First-principles data

* Na₂HgBi (P4/mmm): r²SCAN enthalpy of formation -0.29 eV/atom